| compound | symmetry | theory | atomic volume [Å^3/atom] |
|---|---|---|---|
| CaLaAuTe3 | Cmcm | r2SCAN+rVV10 | 30.8 |